First-principles data

formula  system  method  remark  result
bare, unpassivated amorphous HfO$_{2}$  Si atom (in C3H9Si; bonded to 3 C, and to O of the surface) of reacted SiMe3Cl (split into C3H9Si (on O) and Cl (on Hf)), coverage 0.84 × 10¹⁴ cm⁻²  r2SCAN ΔSCF on r2SCAN+rVV10 geometries  not checked against measurements; one small patch, and a learned potential made the glass; other products may be lower  core-level Si 2p3/2 binding-energy shift (relative to Si bonded to 3 C and Cl in gaseous SiMe3Cl) -0.95 eV; initial-state part of the Si 2p3/2 shift (relative to Si bonded to 3 C and Cl in gaseous SiMe3Cl) 0.08 eV; final-state (screening) part of the Si 2p3/2 shift (relative to Si bonded to 3 C and Cl in gaseous SiMe3Cl) -1.03 eV
low-cristobalite SiO$_{2}$ (101) facet carrying trimethylsilyloxy groups at 2.4/nm² and OH at 2.4/nm²  Si atom (bonded to 2 H, and to O of the surface) of intact adsorbed SiH2, coverage 0.61 × 10¹⁴ cm⁻²  HSE06 ΔSCF on r2SCAN+rVV10 geometries  not checked against measurements; one of several forms of this termination; at best metastable, as a reacted form is lower  core-level Si 2p3/2 binding-energy shift (relative to Si bonded to 2 H in gaseous SiH2) -3.19 eV